## L21 Co₂FeSi(211) surface
r²SCAN results
surface energy: 2.66 J/m^2

## Zr₂NiP(100) surface in P2₁/m, No. 11, spin-restricted
r²SCAN results
surface energy: 2.02 J/m^2

## ordered Sr₀.₂₅Ca₀.₇₅O(210) surface in Pm3̄m, No. 221
r²SCAN results
surface energy: 1.10 J/m^2

## Sr₄SbAsO(101) surface in I4mm, No. 107
r2SCAN+rVV10 results
surface energy: 0.77 J/m^2

## Sc₅Ge₃(0001) surface in P6₃/mcm, No. 193
r²SCAN results
surface energy: 1.36 J/m^2

## Ca₂BiMnO₆(111) surface in P1̄, No. 2
r²SCAN results
remark: perhaps lowered by a distortion
surface energy: 0.76 J/m^2

## Ba₂CaSbO₅F(101) surface in I4mm, No. 107
r²SCAN results
remark: perhaps lowered by a distortion
surface energy: 1.62 J/m^2

## CdSe in Fm-3m, (100) surface
r²SCAN results
surface energy: 0.33 J/m^2

## ordered YTe₀.₅S₀.₅(101̄4) surface in R3m, No. 160
r²SCAN results
surface energy: 0.87 J/m^2

## MnGa₃(112) surface in P4₂/mnm, No. 136
r²SCAN results
surface energy: 0.92 J/m^2

## LiPtZn3 in P213, (111) surface
r²SCAN results
surface energy: 1.00 J/m^2

## Pt₅SiSb(112) surface in P4/mmm, No. 123
r²SCAN results
surface energy: 1.30 J/m^2

## Mg2ZnO3 in P-3m1, (10-12) surface
r²SCAN results
surface energy: 1.00 J/m^2

## antifluorite K₂O(211) surface
r²SCAN results
surface energy: 0.41 J/m^2

## Na₄Mg(SCN)₆(101̄1) surface in P3̄1c, No. 163
r²SCAN results
remark: perhaps lowered by a distortion
surface energy: 0.23 J/m^2

## C₂H₆TeI₂(100) surface in C2/c, No. 15
r²SCAN results
remark: perhaps lowered by a distortion
surface energy: 0.03 J/m^2

## ZrSnO4 in Cmmm, (010) surface
r²SCAN results
surface energy: 1.31 J/m^2

## Pr₃OsSi(010) surface in Fmmm, No. 69
r²SCAN results
surface energy: 0.78 J/m^2

## Ce3OsSi in Fmmm, (115) surface
r²SCAN results
surface energy: 1.05 J/m^2

## Ba₂Mg(CO₃)₃(101̄3) surface in P31c, No. 159
r²SCAN results
remark: perhaps lowered by a distortion
surface energy: 0.73 J/m^2

## Mg15Si in P-6m2, (0001) surface
r²SCAN results
surface energy: 0.57 J/m^2

## Fe₂ReAl(331) surface in Fm3̄m, No. 225
r²SCAN results
surface energy: 2.40 J/m^2

## KSbB₂O₆(101̄) surface in Cc, No. 9
r²SCAN results
surface energy: 0.80 J/m^2

## NbCu₂(112̄0) surface in P6/mmm, No. 191
r²SCAN results
surface energy: 2.41 J/m^2